Computed values

formula; symmetry; system; functional; remark; result; measured
L12 Fe3Pt; Pm-3m; Cu substituting for Fe, 1 in 24; DFT-PBEsol; -; energy of substitution -0.03 eV; -
tetragonal Ca3SnSe4; P4/mmm; -; PET-OMAD-S (machine-learned potential); -; enthalpy of formation -1.64 eV per atom; -
orthorhombic ordered In0.8Al0.2P0.2Sb0.8 (100); Imm2; film thickness 4.4 Å; DFT-HSE06; -; E_surf 0.36 J/m^2; -
monoclinic Ti5MnIr6 (001); P2/m; film thickness 19.8 Å; DFT-PBEsol; not the ground state; E_surf 2.19 J/m^2; -
trigonal Pb3Se2Te (11-20); P-3m1; film thickness 8.8 Å; HSE12s; -; theoretical direct band gap 1.634 eV; -
rhombohedral ordered Mg0.25Cd0.25Zn0.5Te (11-20); R3m; film thickness 8.8 Å; DFT-r2SCAN; -; conduction band minimum below the vacuum level 3.33 eV; -
orthorhombic HfSnS4; Pmc21; -; DFT (LDA); doubtful: it includes the strain energy of another functional's geometry; enthalpy of formation -1.03 eV per atom; -
trigonal Sc2CF2; P-3m1; 2D form, number of layers: 1; r2SCAN+D3(BJ); -; enthalpy of formation -2.69 eV per atom; -
tetragonal hafnium oxide (100); -; film thickness 8.9 Å; PBE0@PBE; doubtful: the cell's symmetry or starting geometry may have kept it from a lower structure; theoretical energy gap 5.59 eV; bulk HfO2 (phase not stated): band gap = 5.68 eV
CaGeO3 perovskite; Pnma; (100) surface, 5.3 Å film; r2SCAN+rVV10; -; IP 5.50 eV; -
orthorhombic Pd2Ni3GeSi3 (010); Amm2; film thickness 10.7 Å; vdW-DF3-opt2; -; DOS near EF (about ±0.2 eV) 0.405 states/eV per atom; -
RuGeSi; P4/nmm; (001) surface, 21.5 Å film; DFT (LDA); -; DOS near EF (about ±0.2 eV) 0.357 states/eV per atom; -
TiRh8; -; (110) slab, approx. thickness: 11 Å, orientation: {100} (parent cubic basis), substitution: Pt for outermost Rh; DFT-PBEsol; -; DOS near EF (about ±0.2 eV) 1.103 states/eV per atom; -
MnCrGa; Fmm2; -; WC; doubtful: it includes the strain energy of another functional's geometry; alloy formation enthalpy from the I4/mmm parent compounds Mn2Ga and Cr2Ga -26.02 meV per atom; -
tetragonal YIrAsO; P4/nmm; tin-for-iridium substitution, substitution level 1/8; DFT-r2SCAN; -; "unit cell dimension a 3.998 angstrom; lattice parameter c 8.444 angstrom; ΔV_atom/V_atom 3.212 %"; -
Mn2FeAl; Fm-3m; -; mBEEF; not the ground state; "DOS near EF (about ±0.4 eV) 0.638 states/eV per atom; spin polarization near EF 35.15 %; largest single-site spin moment (m_max) 3.192 Bohr magnetons"; -